{"compound": "gaseous Ru(C4H6)(CO)3", "system": "C4H6: butadiene", "method": "ωB97M-V//PBE0-D3(BJ)", "ground-state spin multiplicity": 1}
{"compound": "reaction [Ni(H₂O)₆]²⁺ + C₃H₂O₄²⁻ ⇌ [Ni(C₃H₂O₄)(H₂O)₄] + 2 H₂O in aqueous solution", "system": "ligand, in any protonation state: malonate", "method": "ωB97M-V/SMD//B3LYP-D4 with no outer waters", "remark": "this method missed its lab check; the method's mean absolute error on like measurements is 8.1 log units", "log10 of the binding constant at 25 °C": 14.6, "standard Gibbs energy of reaction at 25 °C [kJ/mol]": -83.6}
{"compound": "(101) surface of low cristobalite (SiO₂) carrying 2.4 Me3SiO and 2.4 OH groups per nm²", "system": "band of the antisymmetric deformation of CH3 bonded to Si (24 modes per cell), 1.6 nm² supercell", "method": "r2SCAN+rVV10", "remark": "such values missed their lab check in r2SCAN+rVV10; one of several forms of this termination", "harmonic wavenumber (intensity-weighted mean) [cm-1]": 1450, "harmonic wavenumber with D in place of H [cm-1]": 1046}
{"compound": "a vacancy of Mo in free-standing monolayer MoS2 (2H) under 2% biaxial compression", "method": "dielectric-dependent range-separated hybrid r2SCAN", "remark": "such values missed their lab check", "transition level above valence band (-1/-2) [eV]": 2.57, "transition level below conduction band (-1/-2) [eV]": 0.45, "transition level relative to the vacuum level (-1/-2) [eV]": -4.01}
{"compound": "vapor-phase elimination of atomic Br from TiClBr₃ to give TiClBr₂", "method": "PBE0-D3(BJ)//ωB97X-D3(BJ)", "remark": "not checked against measurements", "bond dissociation energy at 0 K [eV]": 3.15}
{"compound": "dissociative electron attachment to gas-phase InCl(AsH₃) yielding Cl⁻ and In(AsH₃)", "method": "r2SCAN-D4//ωB97X-D3(BJ)", "remark": "not checked against measurements", "thermochemical threshold energy at 0 K [eV]": 0.90}
{"compound": "β-Si₃N₄(0001) (NH₂: 6.0 nm⁻², NH: 6.0 nm⁻²)", "system": "band of the antisymmetric N-H stretch of NH2 bonded to Mo (one mode per cell) at the reacting site after the step N-MoCl4* + NH3 → N-MoCl3(NH2)* + HCl (earlier: MoCl5 binds at N-H and loses Cl as HCl; one surface proton had also moved), 1.5 nm² supercell", "method": "r2SCAN+rVV10", "remark": "not checked against measurements; the product may have lower forms", "infrared intensity (per cell, field normal to the surface) [km/mol]": 0.0}
{"compound": "amorphous HfO₂ surface with an F coverage of 6.7 nm⁻²", "system": "ligand transfer F* + NbCl5 → Cl* + NbFCl4, which hands Cl to a top Hf atom (originally bonded to 5 F and 1 O), surface unit cell of 1.19 nm²", "method": "rev-vdW-DF2//r2SCAN+rVV10", "remark": "not checked against measurements; one patch of a glass that a learned potential made; the ligand ends on another atom; the surface is metastable, as it has a lower form", "reaction energy (from the separated reactants to the separated products) [eV]": -0.03, "desorption energy of the gaseous product [eV]": 0.48}
{"compound": "3-hexyne adsorbed on bare RuO2(110)", "system": "coverage 0.85 per nm², intact", "method": "r2SCAN+rVV10", "remark": "the slab's magnetism is unchecked; the slab's magnetism is probably much exaggerated", "deformation energy of the surface [eV]": 1.60, "deformation energy of the adsorbate [eV]": 2.96, "interaction energy of the deformed adsorbate and surface [eV]": -7.39, "nonlocal dispersion term of the adsorption energy [eV]": -0.46}
{"compound": "the reaction SiCl3OH* → SiCl2OH* + Cl* on Si-terminated Mo3Si(110)", "method": "rev-vdW-DF2", "remark": "this method missed its lab check; DFT didn't follow the whole path", "activation barrier from the adsorbed reactant [eV]": 0.23, "energy of the transition state relative to the gas-phase reactant [eV]": -0.36}
{"compound": "alpha-aluminum oxide", "system": "point defect Cu_Al, charge 0, spin 1, about C3 symmetry, nucleus: Al with 6 O at 1.84 to 1.98 Å, 3.24 Å from the atom with the most spin, mean of 3 alike", "method": "hybrid DFT (HSE06)", "remark": "the isotropic part lacks core polarization", "principal ²⁷Al hyperfine value (smallest in size) [MHz]": -0.76, "principal ²⁷Al hyperfine value (middle in size) [MHz]": -2.01, "principal ²⁷Al hyperfine value (largest in size) [MHz]": -2.37}
{"compound": "gas-phase dissociative ionization e⁻ + AlCl2(StBu) → AlCl(StBu)⁺ (rearranged) + Cl + 2 e⁻", "method": "B2GP-PLYP-D3(BJ)//ωB97X-D3(BJ)", "remark": "not checked against measurements", "thermochemical threshold energy at 0 K [eV]": 11.58}
{"compound": "amorphous InGaZnO4", "system": "O atom (of those within 4 Å) whose 1s level changes most at an O vacancy holding one H (charge -1; with two electrons trapped on metals)", "method": "HSE06 on r2SCAN geometries", "remark": "such values missed their lab check; a learned potential made the glass; some sites may ionize in a larger cell; some sites aren't minima in HSE06; some sites include a lasting rearrangement of the glass; most sites are probably less stable than at charge +1", "size of the quadrupole coupling C_Q of ¹⁷O (mean over the 8 sites where it's bonded to 2 In and 1 Ga) [MHz]": 4.59, "size of the quadrupole coupling C_Q of ¹⁷O (mean over the 5 sites where it's bonded to 2 In, 1 Ga and 1 Zn) [MHz]": 3.08, "size of the quadrupole coupling C_Q of ¹⁷O (mean over the 3 sites where it's bonded to 1 In, 1 Ga and 1 Zn) [MHz]": 4.91, "size of the quadrupole coupling C_Q of ¹⁷O (mean over the 5 sites where it's bonded to 1 In and 3 Zn) [MHz]": 3.19}
{"compound": "borosilicate glass with an atomic ratio B:Si = 4:15 (modeled as Si₃₀B₈O₇₂)", "system": "reaction B-O + H2O → B-OH + H-O of one molecule with one B-O bond, at one 1.37 Å bond picked for a low transition state, with the attacked B bonded to 3 O, and the leaving O to 1 B and 1 Si at an angle of 124° to the bond, with the molecule beside it, before it reacts", "method": "r2SCAN+rVV10", "remark": "the glass is a bond-switching model", "Bader charge of the attacked B [e]": 2.46, "Bader charge of the leaving O [e]": -1.63, "Bader charge of the molecule's O [e]": -1.30, "Bader charge of the transferred H [e]": 0.67}
{"compound": "a-Ga-Zn-O (cation ratio Ga:Zn = 1:1)", "system": "O atom (bonded to 1 Ga and 3 Zn at 1.81 to 2.08 Å), melt-quench model no. 2, without defects", "method": "r2SCAN with semicore states", "remark": "such values missed their lab check; a learned potential made the glass", "quadrupole coupling C_Q of ¹⁷O [MHz]": 3.08}
{"compound": "gas-phase reaction SnCl2(NH2)2 → SnCl2(NH2) + NH2", "method": "a collision-limit estimate on ωB97M(2)//PBE0-D3(BJ)", "remark": "not checked against measurements", "log10 of an upper bound on the high-pressure rate constant in s⁻¹ (200 °C)": -15.7, "log10 of an upper bound on the high-pressure rate constant in s⁻¹ (300 °C)": -9.8, "log10 of an upper bound on the high-pressure rate constant in s⁻¹ (400 °C)": -5.7}
{"compound": "monoclinic P21/c phase of Hf₀.₅Zr₀.₅O₂ with 6.25 cat.% Y, a compensating O-vacancy site fraction of 1.56% and an uncompensated one of 1.56%", "system": "cell and ions relaxed to zero stress, single Hf₁₅Zr₁₅Y₂O₆₂ SQS cell", "method": "DFT (r2SCAN)", "remark": "not checked against measurements; only r2SCAN+rVV10 found the lowest electronic state", "mean static permittivity (at fixed strain)": 19.5, "mean optical permittivity": 4.91, "lowest principal static permittivity (at fixed strain)": 17.9, "middle principal static permittivity (at fixed strain)": 19.8, "highest principal static permittivity (at fixed strain)": 21.0}
{"compound": "an N vacancy near the interface of Al2O3 on GaN(0001)", "system": "3.5 Å into the GaN from interface 2, the N face, (000-1), of GaN against Al2O3, at a site bonded to 4 Ga", "method": "hybrid DFT (HSE06)", "remark": "one site in one model; not converged with the cell's size; this method missed its lab check", "effective correlation energy U (charge +2) [eV]": -0.13}
{"compound": "a 2-atom Mo cluster on bare C54-TiSi2(001)", "system": "lowest flat-lying form", "method": "r2SCAN+rVV10", "remark": "the thin slab distorts; the surface is metastable, as it has a lower form", "shortest Mo-Mo distance within the cluster [Å]": 2.40, "shortest distance to a surface Si atom [Å]": 2.37, "net Bader charge on the cluster [e]": -0.64, "net Hirshfeld spin moment on the cluster [μB]": 1.8, "adhesion energy against the free cluster frozen in this shape (positive if bound) [eV]": 6.58}
{"compound": "elementary step *RuCl₄ + *AlH₂ → *AlH₂Cl + *RuCl₃ on the Ru(0001) surface", "method": "optB88-vdW//rev-vdW-DF2", "remark": "this method puts whole depositions too far uphill", "reaction energy (each species adsorbed separately) [eV]": -0.37}
{"compound": "In₂O₃ with an amorphous structure", "system": "O atom (neighbours In at 2.05 Å (which has 4 O), In at 2.12 Å (6 O), In at 2.20 Å (5 O); 2.12 Å from the defect) at an O vacancy (charge +2; the missing O was bonded to 4 In; nearest metals In at 2.2 Å, In at 2.5 Å, In at 2.9 Å, In at 3.0 Å and In at 3.6 Å)", "method": "HSE06 ΔSCF on r2SCAN geometries", "remark": "not checked against measurements; a learned potential made the glass; without the cell's charged background, about 0.2 eV higher per unit of positive charge", "core-level O 1s binding-energy shift (relative to its element's mean in the defect-free film) [eV]": 0.59}
{"compound": "wurtzite zinc oxide", "space_group": "P6₃mc, No. 186", "system": "point defect Na_Zn", "method": "DFT (r2SCAN)", "remark": "this charge state isn't settled", "distance from the Na atom to its nearest neighbour, O (charge 0) [Å]": 2.18, "displacement of the Na atom from the lattice site (charge 0) [Å]": 0.03}
{"compound": "the reaction SiHN(CH3)2* → N(CH3)2* + SiH* on Si-terminated tetragonal MoSi2(112)", "method": "optB88-vdW//rev-vdW-DF2", "remark": "the same calculation in rev-vdW-DF2 missed its lab check; the surface itself rearranges", "activation barrier from the adsorbed reactant [eV]": 0.06}
{"compound": "(001)-oriented SrMoO₃/P4mm-PbTiO₃/SrMoO₃ heterostructure with MoO₂-terminated electrodes under short-circuit boundary conditions", "system": "17 cation planes thick, ending in PbO, cubic perovskite SrMoO3 strained to fit the film, abrupt single-domain model, planes counted from the interface that the polarization points away from", "method": "r2SCAN+rVV10", "remark": "not checked against measurements", "out-of-plane polar cation-anion offset in cation plane 13 [Å]": 0.26, "out-of-plane polar cation-anion offset in cation plane 14 [Å]": 0.17, "out-of-plane polar cation-anion offset in cation plane 15 [Å]": 0.16, "out-of-plane polar cation-anion offset in cation plane 16 [Å]": 0.08, "out-of-plane polar cation-anion offset in cation plane 17 [Å]": -0.01}